Calculated properties

| Compound | Symmetry | Case | Functional | Remark | Result |
|---|---|---|---|---|---|
| monoclinic Sc₃Co₂RhPt₆ | C2/m, No. 12 | - | PBEsol | - | mass density 14.33 g/cc; average nearest-neighbour interatomic distance 2.714 Å; lattice parameter a 9.518 Å; unit-cell edge length b 5.514 Å; lattice constant c 6.740 Å; conventional unit cell angle β 90.35 degrees |
| hexagonal BaPdO₃(10-10) surface | P6₃mc, No. 186 | film thickness 19.6 Å | HSE06 | - | calculated smallest direct gap 3.485 eV |
| monoclinic Ga₄Al₄N₇As | Cm, No. 8 | - | HSE06 | - | electronic DOS in a window of about ±0.4 eV centered on the Fermi energy 0.024 states/eV per atom |
| Sc4AsSe4 | I4/m | (001) surface, 10.8 Å film | BEEF-vdW | - | electronic DOS in a window of about ±0.2 eV centered on the Fermi energy 0.317 states/eV per atom |
| orthorhombic ordered Ga₀.₂₅Al₀.₇₅P₀.₂₅As₀.₇₅ | Amm2, No. 38 | In_Al (next to 4 As), 1/18 substitution | PBEsol | doubtful: it relaxed to a cell whose proportions differ from the given one's by over 8% | substitutional energy 0.69 eV |
| AsP3 | Cm | sheet, 1 layer | MVS | doubtful | electron affinity 4.25 eV |
| monoclinic Ba₂Pt₃ | C2/c, No. 15 | Ptᵢ⁰, 30-atom simulation cell | r2SCAN | - | greatest distance moved by any host atom 0.455 Å |
| tetragonal ordered Cd₀.₅Hg₀.₂₅Zn₀.₂₅S | P-4m2, No. 115 | Zn_Hg⁰, 32-atom simulation cell | HSEsol | - | calculated largest Eg near the Fermi energy 1.717 eV; calculated highest occupied to lowest unoccupied eigenvalue gap 1.717 eV |